aminated monoclinic HfO$_{2}$(001) with 3.8 bridging NH$_{2}$ and 3.8 bridging OH per square nanometre, band of the symmetric Hf-N stretch of NH bonded to two Hf and Mo (mixed with the antisymmetric Hf-O stretch of O bonded to two Hf and Mo; one mode per cell) at the reacting site after the step N-H* + MoO2Cl2 → N-MoO2Cl* + HCl, computational cell 1.1 nm² in area by r2SCAN+rVV10 (remark: the product may have lower forms) -> average bond length for the stretching mode 2.200 Å, longitudinal Cartesian force constant between the bonded atoms 5.4 eV/Å²
α-cristobalite SiO$_{2}$(101) surface with 4.9 single silanol groups per nm², band of the rock of CH3 bonded to N (the highest in wavenumber of 3 such; 3 modes per cell) at the reacting site after the step O-SiMe3* + Sn(NMe2)4 → O-Sn(NMe2)3* + SiMe3(NMe2) (earlier: SiMe3(NMe2) binds at O-H and loses NMe2 as HNMe2), computational cell 1.6 nm² in area by r2SCAN+rVV10 (remark: such values missed their lab check in r2SCAN+rVV10; the product may have lower forms) -> harmonic freq. (intensity-weighted avg.) 1257 1/cm, harmonic band position after H → D exchange 1137 1/cm
surface reaction SiH$_{3}$SiH(a) → SiH$_{3}$(a) + SiH(a) on ZrSi$_{2}$(021) terminated by Si (cell with c < a < b) by rev-vdW-DF2 (remark: the barrier may be far too high, as the path may not begin at the reactant's lowest pose; the path may not begin at the reactant's pose) -> Si–Si separation in the transition state of the bond undergoing scission 2.57 Å, modulus of the imaginary harmonic frequency of the transition structure on a rigid slab 121 1/cm, Q$_{ads}$^TS (Bader, net) -0.36 e, change in forward activation energy on including zero-point energy -0.02 eV
O vacancy with added NH near the interface of HfO2/SiO2 on Si(001), 0.1 Å into amorphous SiO$_{2}$ from interface 1, the upper Si(001) face against SiO$_{2}$ by DFT-HSE06 (remark: one site in one model) -> net spin moment, q = 0 0.00 μ_B
Zn$_{2}$SnO$_{4}$ (P$_{4122}$) containing 7.7×10²⁰ cm⁻³ substitutional Ti on Zn sites (3.12% site fraction), periodic supercell, dopant charge state q = 0, site next to 6 O, undoped r2SCAN cell parameters, SOC not included by LAK on r2SCAN geometries (remark: not checked against measurements) -> centroid of the lowest majority-spin Ti d-derived conduction-band level above the VBM 2.75 eV, lowest majority-spin conduction-band Ti d level, bottom relative to E$_{VBM}$ 2.72 eV, maximum energy of the lowest majority-spin Ti d-like conduction-band resonance above E$_{VBM}$ 2.76 eV, fractional occupation of the lowest-energy majority-spin Ti d level in the CB 100 %, Ti site-projected fraction of the lowest majority-channel Ti d-like CB state 84 %
conversion of surface-bound Mo((CH$_{3}$)$_{3}$CN)2Cl$_{2}$ into Mo(CH$_{3}$C(CH$_{2}$)(CH$_{3}$)N)((CH$_{3}$)$_{3}$CN)Cl$_{2}$* and an adsorbed H atom on a (110) molybdenum surface with 11.4 coadsorbed Si atoms per nm², slab area 1.75 × 10⁻¹⁴ cm² per cell by optB88-vdW//rev-vdW-DF2 (remark: the same calculation in rev-vdW-DF2 missed its lab check on clean surfaces' barriers; the surface itself rearranges; an adsorbed state may be short-lived) -> forward activation barrier from the adsorbed reactant 1.87 eV
NiAl (space group Pm$\bar{3}$m), vacancy-mediated Bi diffusion, Bi substituting for Ni together with an Ni vacancy as the initial state, whose lowest-energy solute-vacancy complex places Bi on an Al site by DFT-r2SCAN -> m_Bi at the TS 0 μ_B, relaxation volume at the saddle point 22.3 Å³, shortest Bi-Ni interatomic distance at the saddle point 2.43 Å, shortest Bi-Al interatomic distance at the saddle point 2.78 Å
bilayer of GaSe-type GaInSe2 (Se-In-Ga-Se from the bottom) on GaSe-type GaInSe2 (Se-Ga-In-Se from the bottom) sliding from AbbA BccB to AbbA CaaC stacking, site letters run upward through the stack, cations lowercase and anions uppercase by HSE06-D3(BJ) on r2SCAN+rVV10 geometries (remark: not checked against measurements) -> change in the electrostatic potential offset (upper vacuum plateau minus lower) 10.8 mV, switchable vertical polarization in 2D (half the absolute difference in areal dipole density between the two states) 0.048 pC/m
Ni(CH2CHCH2)Cp adsorbed on Ni/Si-terminated NiSi(111) precovered with 2.6 N(CH3)2 per nm², slab area 1.16 × 10⁻¹⁴ cm² per cell by r2SCAN+rVV10//rev-vdW-DF2 (remark: the same calculation in rev-vdW-DF2 missed its lab check on clean surfaces; it binds differently on the clean surface) -> change in adsorption energy relative to the clean surface (positive = weaker binding) 0.70 eV
AlN(10$\bar{1}$0) passivated with one OH group on every outermost Al and one H atom on every outermost N, band of the Al-O stretch of OH bonded to Al (mixed with the bend of OH bonded to Al; motion of the slab's own bonds; 4 modes per cell) at the reacting site before the step O-H* + HfCl4 → O-HfCl3* + HCl, computational cell 0.9 nm² in area by HSE06-D3(BJ) (remark: not checked against measurements; this method's intensities are noisy here, and weak ones by twofold or more) -> surface-normal component of the infrared intensity per cell 250 km/mol
interstitial H near the interface of amorphous Al2O3 on bixbyite In2O3(001), 2.6 Å into the bixbyite In2O3 from interface 2, bonded to 1 O at charge +1, bonded to 1 Al + 1 In at charge -1 by TASK (remark: one site in one model; one charge is only metastable; not converged with the cell's size; its depth differs with its charge; the same calculation in HSE06 missed its lab check) -> ε(+1/-1) relative to the valence band maximum of bixbyite In$_{2}$O$_{3}$ 2.78 eV
bare Ir(111), band of the bend of IrH bonded to 9 Ir (the higher in wavenumber of 2 such; one mode per cell) at the reacting site after the step H2O → OH* + H* (H2O dissociates at a bond to H), 1.0 nm² cell by rev-vdW-DF2 (remark: not checked against measurements; the product may have lower forms) -> surface-normal component of the infrared intensity per cell 2.6 km/mol
β-Si$_{3}$N$_{4}$(0001) terminated by 6.0 NH$_{2}$ and 6.0 NH per nm², dosed with 5.3 HCl per nm², one impact of a neutral 25 eV Ar atom, incident along the normal, on a line that passes 1.56 Å from Cl 2.5 Å above the top and 0.60 Å from H 0.7 Å above the top, slab at 0 K, at the moment of the greatest force on the projectile by RPBE on r2SCAN geometries (remark: not checked against measurements; one trajectory, not a mean) -> potential energy relative to the slab at rest and the projectile at infinity 12.79 eV
pristine TiN (100) facet, O atom (in C6H5CoO; bonded to C, and to Ti of the surface) of the adsorbed product of the step CoCp(CO)2 → Co(C5H5)(CO)* + CO*, coverage 0.86 × 10¹⁴ cm⁻² by PBEsol ΔSCF on r2SCAN+rVV10 geometries (remark: not checked against measurements; the product may have lower forms) -> E$_{B}$(O 1s) plus adsorbate-free surface work function, minus E$_{B}$ of O bonded to C in gaseous CoCp(CO)2 -3.93 eV
amorphous HfO2 on amorphous In3GaZn2O8, O atom (bonded to 4 Hf at 2.09 to 2.51 Å; 1.9 Å into the amorphous HfO2 from the interface) in a stack by r2SCAN ΔSCF on HSE06 geometries (remark: atoms' shifts narrowly missed their lab check; one small model of the interface) -> O 1s BE shift (reference: mean peak position inside the amorphous HfO$_{2}$ film) 0.10 eV
Ga on Ta's site in amorphous Ta50N32O18, mean over sites by DFT-r2SCAN (remark: not checked against measurements; a learned potential made the glass; only 2 sites gave a value; sites were chosen for an easy hop of the host's atom) -> binding energy to a neighboring Ta vacancy (positive = attractive) 0.11 eV, ΔE$_{a}$ vs Ta self-diffusion, vacancy hop (barrier difference − binding) -0.96 eV